Simulation summary

With transition-state theory on r2SCAN+rVV10, we obtain for the reaction MoOCl3* + H2 → MoHCl3(OH)* on amorphous SiO₂ with an OH density of 4.1 per nm², holding the product of O-H* + MoOCl₄ → O-MoOCl₃* + HCl (1.45 nm² cell, gas at 10 Pa) (remark: not checked against measurements; one patch of a glass that a learned potential made; the product can fall back, so it assumes a further step that takes 1 s; the slab has a lower form; with estimated vibrations) a log10 of the net rate per site in s⁻¹ at 150 °C, ignoring competing reactions of -24.6, a log10 of the net rate per site in s⁻¹ at 250 °C, ignoring competing reactions of -22.1, a log10 of the net rate per site in s⁻¹ at 350 °C, ignoring competing reactions of -20.4 and a log10 of the net rate per site in s⁻¹ at 450 °C, ignoring competing reactions of -19.1.